C14 Laves phase KAg2 by HSE06 → calculated energy gap 0.00 eV
BiSbSSeTe [No. 12] by LDA → calculated energy gap 0.00 eV
BaAu3Ge(100) [No. 107], 7.1 Å thin film by HSE06 → calculated energy gap 0.00 eV
Ir2CoZn [I-4m2], (100) surface, 5.5 Å film by HSE06 → calculated energy gap 0.00 eV
Hf2PdCu [P4/mmm], (110) surface, 6.9 Å film by HISS → calculated energy gap 0.00 eV
Ti3Pd3GeSi2 [No. 44] by GLLB-SC → calculated energy gap 0.90 eV
Na4CdAs2(11-20) [No. 166], 12.8 Å thin film by HISS → calculated energy gap 1.09 eV
Sc3Au2Cu(101) [No. 123], 6.3 Å thin film by HSE06 → calculated energy gap 0.00 eV
AgMnZrS4 [No. 74] by PBEsol (remark: not the ground state) → calculated energy gap 0.00 eV
TeSeF [P-1], sheet, 3 layers by LDA → calculated energy gap 0.00 eV
L11-ordered AuCu(10-10), 12.2 Å thin film by PBEsol → calculated energy gap 0.00 eV
Pd2Cu5 [No. 12] by r2SCAN → calculated energy gap 0.00 eV
Ba3HfZrO7 [No. 63] by HSE06 → calculated energy gap 4.90 eV
BaIrRhCu [R3m] by LDA → calculated energy gap 0.00 eV
Mg3Y3Cu2Ga(10-10) [No. 189], 12.9 Å thin film by HSE06 → calculated energy gap 0.00 eV
YScSe2(11-20) [No. 164], 9.5 Å thin film by PBEsol → calculated energy gap 0.00 eV
SrHfO3 [No. 46] by SCAN → calculated energy gap 3.65 eV; vs lab value: SrHfO3 (cubic perovskite, Pm-3m): band gap 6.1 eV
Co4Ni(001) [No. 71], 12.2 Å thin film by r2SCAN → calculated energy gap 0.00 eV
Ta2NbIn2Se6 [R32] by PBEsol → calculated energy gap 0.00 eV
Ca2Mg5Y(100) [No. 139], 5.3 Å thin film by HSE06 → calculated energy gap 0.00 eV
SbGaSe2Te [No. 6], sheet, 2L by HSE06+D3 → calculated energy gap 0.60 eV
Mg2BiN [R-3m] by HSE06 → calculated energy gap 0.00 eV
AlGa3O4 [No. 5] by HSE06 → calculated energy gap 3.42 eV
Pt6Ni2Al, (001) film, slab thickness of about 8 Å, indexed in the ordered cell, Pt atoms nearest the surface replaced with Rh by HSE06 → calculated energy gap 0.00 eV